First-principles data

- amorphous HfO₂ with an OH density of 6.7 nm⁻², functionalized through Mo(cht)(CO)₃ → Mo(cht)(CO)₂* + CO, cht = cycloheptatriene, reaction Mo(cht)(CO)2* + H2 → MoH(CO)2(cht·H)*, surface cell area 1.19 nm², p = 10 Pa: transition-state theory on HSE06-D3(BJ)//r2SCAN+rVV10 (remark: not checked against measurements; a barrierless path may exist; a lower path may exist; one patch of a glass that a learned potential made; the precursor's own reaction is doubtful; the reference surface relaxed to a lower form; the saddle may be that of another motion; the surface rearranged as it relaxed) log10(k/s⁻¹) from the adsorbed state at 250 °C -1.9